DFT results

[DFT (r2SCAN)] tetragonal Fe₂AlGe (100) surface (space group P4/mmm, no. 123), terminated by FeGe over FeAl: work function = 4.45 eV